Computed values

harmonic transition-state theory on optB88-vdW//rev-vdW-DF2 predicts that the reaction TiCl4* → TiCl3* + Cl* on Si/Ti-terminated C54-TiSi2(131) (axes a < b < c) (remark: the same calculation in rev-vdW-DF2 missed its lab check on barriers; the saddle has no imaginary mode on a rigid slab; it probably has a faster way to split) has a log10 of the forward rate coefficient in s⁻¹ at 200 °C of 11.8, a log10 of the forward rate coefficient in s⁻¹ at 300 °C of 12.0, a log10 of the forward rate coefficient in s⁻¹ at 400 °C of 12.1, a base-10 logarithm of the per-site reverse rate constant in s⁻¹ at 300 °C and unit coverages of 1.3 and a log10 of the reactive uptake coefficient per gas-surface collision at T = 300 °C of 0.0.
detailed balance with unit sticking on rev-vdW-DF2 gives Al(CH3)2Br/Mo(321) (remark: this method missed its lab check on binding energies; some starts fell apart, so it may be short-lived) a common logarithm of the desorption rate coefficient k_des in s⁻¹ at 200 °C of -11.8, a common logarithm of the desorption rate coefficient k_des in s⁻¹ at 300 °C of -6.5 and a common logarithm of the desorption rate coefficient k_des in s⁻¹ at 400 °C of -2.9.
HSE06-D3(BJ) on r²SCAN+rVV10 geometries predicts that one CH4 molecule on a defect-free, unsupported hexagonal SiO2 bilayer membrane (remark: r2SCAN+rVV10 missed its lab check on the few such cases measured; partly strain, at r2SCAN+rVV10's lattice constant) has a ΔE_TS for permeation (vs. free gas) of 1.90 eV, an energy difference between the permeation transition state and the physisorbed state of 2.04 eV and an overall permeation barrier measured from the well inside the opening of 1.46 eV.
TASK on r²SCAN geometries predicts that Ge-substituted GaAs (F-43m, 3.7% Ge occupancy on the Ga site, 8.1×10²⁰ cm⁻³) (neutral dopants in a periodic supercell, undoped r2SCAN lattice parameters, without SOC) (remark: not checked against measurements; its carriers are neither clearly free nor bound) has a VBM shift upon doping, with host-core alignment of -0.033 eV, a spectral weight retained by the valence band edge of 100 % and a VBM weight on Ge of 0.6 %.